DFT results

An O atom (bonded to 2 In, 1 Ga and 1 Zn at 1.94 to 2.19 Å) in InGaZnO4 quenched into the amorphous state at 270 K ps⁻¹ (no defects, quench #5) was studied in r2SCAN with semicore states (remark: such values missed their lab check; a learned potential made the glass), where its nuclear quadrupole coupling constant C_Q of ¹⁷O equals 0.86 MHz.